Simulation summary

When a neutral Co-on-Ge antisite in Ba2CoGe2O7 (P-421m) (24-atom cell, from the pure elements) is calculated with DFT (PBEsol), the ΔEf is 2.57 eV.
When the (100) surface of TlNiO3 (Pnma) (10.6 Å film) is calculated with PBEsol+DMFT, the maximum PM-phase persistent d-shell moment is 0.952 μ_B and the maximum equal-time d-shell moment is 1.428 μ_B.